Simulation summary

## low-density amorphous InGaZnO4 (4.75 g/cm³), O atom (bonded to 2 In and 2 Ga at 1.88 to 2.27 Å), defect-free, melt-quenched sample 3
r2SCAN meta-GGA results
remark: such values missed their lab check; a learned potential made the glass
nuclear quadrupole coupling constant C_Q of ¹⁷O: 2.54 MHz
asymmetry parameter η of the electric field gradient tensor: 0.64

## (0001) surface of α-quartz (SiO2) with 9.7 geminal silanol groups per nm², O atom (bonded to O and Si of the surface) of adsorbed atomic O, θ = 0.70 nm⁻²
r2SCAN+rVV10 results
remark: at best metastable, as a reacted form is lower; a bond of the surface opens
O–O(surface) bond distance: 1.49 angstrom
adsorbate–surface O–Si bond length: 1.67 angstrom
vertical distance above the highest heavy atom of the adsorbate-free surface: -0.8 angstrom

## CCCCC* → CCC* + C2* on Mo(321)
r2SCAN+rVV10//rev-vdW-DF2 results
remark: the same calculation in rev-vdW-DF2 missed its lab check
activation barrier relative to the adsorbed reactant: 0.55 eV

## monoclinic HfO2 in P21/c, Fe on Hf's site, charge -1, 5 unpaired electrons
GGA-PBEsol results
Fe self-force constant along the softest principal axis: 9.3 eV/Å²
Fe self-force constant in the principal direction of intermediate stiffness: 11.8 eV/Å²
maximum principal value of the onsite force-constant tensor Φ_ii of the iron atom: 12.1 eV/Å²

## C2H5* → CH3* + CH2* on Ru(10-15)
rev-vdW-DF2 results
remark: not checked against measurements
ΔE_r (each adsorbed species calculated separately): -0.28 eV